DFT results

compound  space group  system  method  remark  vacuum work function [eV]  observed
RuNi  -  (100) film, about 8 Å thick ({111} on the underlying cubic axes)  LDA  -  5.36  -
4Hb-TaSe₂  -  2D sheet, 1-layer slab  LDA  -  4.94  -
(0001)-oriented hcp Gd surface  -  8.7 Å thick  GGA-PBE  -  3.43  work function 3.3 eV ((0001) face)
TiS₃  -  neutral Ti vacancy in a sheet, periodic cell with 32 atoms  r²SCAN  doubtful  5.32  -
(010)-oriented ordered PtGe₀.₅Si₀.₅ surface  Pmc2₁  6.1 Å thick  LDA  -  4.97  -
(001)-oriented PtNi₂ surface  P2/m  6.3 Å thick  GGA-PBEsol  -  5.38  -
(100)-oriented WIrO₄ surface  Cmmm  6.5 Å thick  GGA-PBE  -  5.61  -
(010)-oriented ordered PbS₀.₅Se₀.₅ surface  C2/m  10.5 Å thick  GGA-PBE  -  4.27  -
CrAlB3  Cm  (010) surface, 8.8 Å film  GGA-PBEsol  doubtful  4.41  -
(112̄0)-oriented CuAl surface  R3̄m  4.1 Å thick  WC  -  4.33  -
(101)-oriented Ta₂Si surface  I4/mcm  3.9 Å thick  r²SCAN  -  4.13  -
B20 NiSi  P213  (001) surface, 9.0 Å film  vdW-DF-cx  -  4.73  NiSi (Pnma): work function 4.84 eV (approximate value)
(100)-oriented BaZrGe₂ surface  Pmn2₁  5.8 Å thick  LDA  -  3.19  -
(100)-oriented LaPt₂GeSi surface  P4/nmm  6.5 Å thick  PW91  -  3.99  -
(001)-oriented face-centered cubic Pt surface  -  4.0 Å thick  r²SCAN  -  5.83  Pt (Fm-3m): work function 5.36 eV (average value)
(001)-oriented B27 TiSi surface  -  7.5 Å thick  GGA-PBE  -  4.06  -